{"formula": "wurtzite ZnO with Be on 50% of the cation sites", "case": "stress-free, one quasi-random Zn24Be24O48 cell, uniform polarization reversal through the layered hexagonal structure", "xc": "r2SCAN+rVV10", "remark": "not checked against measurements", "switching barrier Eb [meV per formula unit]": 223.7, "energy difference between the reversed and initial states at fixed dopant positions [meV per formula unit]": -3.0, "c-axis spontaneous polarization, half the polarization change on switching [μC/cm2]": 101.2}
{"formula": "wurtzite-type AlN with indium substituted on 16.7% of the cation sites", "case": "(0001) film with εxx = εyy = +3% in the film plane, one Al₄₀In₈N₄₈ SQS supercell, all dipoles reversed together via the layered hexagonal structure", "xc": "DFT-LDA", "remark": "not checked against measurements", "switching barrier Eb [meV per formula unit]": 279.3, "energy difference between the reversed and initial states at fixed dopant positions [meV per formula unit]": 0.1, "c-axis spontaneous polarization, half the polarization change on switching [μC/cm2]": 117.9}
{"formula": "polar orthorhombic (Pca21) HfO2 with Er on 12.5% of the cation sites and compensating vacancies on 3.12% of the O sites", "case": "stress-free, one quasi-random Hf28Er4O62 cell, uniform polarization reversal with the polar and spacer layers swapping roles", "xc": "r2SCAN+rVV10", "remark": "not checked against measurements", "switching barrier Eb [meV per formula unit]": 50.3, "energy difference between the reversed and initial states at fixed dopant positions [meV per formula unit]": 39.9, "c-axis spontaneous polarization, half the polarization change on switching [μC/cm2]": 43.8}
{"formula": "wurtzite-type AlN with indium substituted on 33.3% of the cation sites", "case": "(0001) film with εxx = εyy = 0% in the film plane, one Al₃₂In₁₆N₄₈ SQS supercell, all dipoles reversed together via the layered hexagonal structure", "xc": "r2SCAN+rVV10", "remark": "not checked against measurements", "switching barrier Eb [meV per formula unit]": 522.9, "energy difference between the reversed and initial states at fixed dopant positions [meV per formula unit]": -0.2, "c-axis spontaneous polarization, half the polarization change on switching [μC/cm2]": 125.7}
{"formula": "Ge-substituted Pca2₁ Hf₀.₅Zr₀.₅O₂, 6.25% of cation sites", "case": "(001)-oriented film at +2% epitaxial strain, biaxial, one Hf₁₅Zr₁₅Ge₂O₆₄ special quasirandom structure, uniform switching through the t-phase", "xc": "r2SCAN+rVV10", "remark": "not checked against measurements; the path passes a structure below both polar states; the tetragonal structure is distorted", "switching barrier Eb [meV per formula unit]": 12.6}
{"formula": "polar orthorhombic (Pca21) HfO2 with Ce on 12.5% of the cation sites, with the dopants filling adjacent cation planes in turn, normal to the polar phase's c axis", "case": "stress-free, Hf28Ce4O64 cell, uniform polarization reversal through the tetragonal structure", "xc": "HSE06 on r2SCAN+rVV10 geometries", "remark": "not checked against measurements", "switching barrier Eb [meV per formula unit]": 50.4}
{"formula": "vacancy-compensated Mg-doped Pca2₁ HfO₂, Mg on 3.12% of cation sites and vacancies on 1.56% of O sites", "case": "no applied stress, one quasirandom Hf₃₁MgO₆₃ supercell, lowest-energy route found for polarity inversion of 32 f.u., path unconstrained", "xc": "DFT (PBEsol)", "remark": "not checked against measurements", "switching barrier Eb [meV per formula unit]": 53.4}
{"formula": "polar orthorhombic (Pca21) HfO2 with Be on 6.25% of the cation sites and compensating vacancies on 3.12% of the O sites", "case": "stress-free, one quasi-random Hf30Be2O62 cell, uniform polarization reversal with oxygen crossing the cation planes, through Pbcm", "xc": "r2SCAN+rVV10", "remark": "not checked against measurements", "switching barrier Eb [meV per formula unit]": 160.5, "energy difference between the reversed and initial states at fixed dopant positions [meV per formula unit]": 31.1, "c-axis spontaneous polarization, half the polarization change on switching [μC/cm2]": 69.7}